First-principles data

WMoSe4, sheet
functional: GLLB-SC
hole mass (harmonic mean over directions): 0.527 m_e

Cu2O [Pn-3m], +1.5% uniaxial strain along [110]
functional: GW (G0W0@PBE)
theoretical smallest direct gap: 1.045 eV
lab value: unstrained Cu2O (cuprite, Pn-3m): band gap = 2.0 eV